Calculated properties

1. Mg₂Sb in I4/mmm, no. 139: r²SCAN DOS at EF with SOC 0.20 per eV per atom
2. CuSbSe in Pmn21: r²SCAN DOS at EF with SOC 0.36 per eV per atom